HfNiSi4 (space group R-3m) was studied in PET-OMat-S (machine-learned potential), where its mean atomic volume equals 15.7 Å3/atom.

Li₂MnN₂ (space group P3̄m1) (+1.5% strain along the [11̄00] axis, no transverse cell relaxation) was studied in PET-OMat-S (machine-learned potential) (remark: without LO-TO splitting), where its highest phonon wavenumber at q = 0 (without LO–TO splitting) equals 655 cm^-1.

Within GGA-PBE, Ga₂AlAs₃ (space group I4̄m2) (uniaxial [110] strain of +1%) (remark: doubtful) is found to have a relative permittivity εr (electronic contribution, averaged over directions) of 13.97.

HfTaV₄ (space group R3̄m) was studied in TPSS (remark: doubtful), where its density of states N(E) averaged over approximately EF ± 0.4 eV equals 1.459 states/eV per atom.